Simulation summary

| formula | space group | experimental value | functional | refractive index (RI) | birefringence δ |
|---|---|---|---|---|---|
| BAsO4 | P2/c | BAsO4 (tetragonal, I-4): refractive index 1.68 (at 589 nm) | r²SCAN, of the electrons alone, at long wavelengths | 1.739 | 0.045 |